We ran r2SCAN + one-dimensional multiphonon theory with HSE06 coupling on calcium incorporated on the gallium sublattice paired with a gallium monovacancy in monoclinic Ga2O3 (Ga sites with 4 O ligands, mean bond length 1.84 Å, and 6 O ligands, mean bond length 2.00 Å, net spin moment 0 μB when the charge is -2 and 1 μB when it is -3, metastable geometry at charge -2) (remark: one charge is never the lowest (negative U); may be a broken-symmetry spin state; the pair isn't bound at some charges; an unsure charge correction; the carrier's state changes on the way, so the curve is extrapolated; from an extrapolated curve; such values missed their lab check badly, and real capture can be far faster) and found that its electron capture cross-section σn at 300 K via direct multiphonon emission, defect charge q = -2 before capture is 9e-23 cm².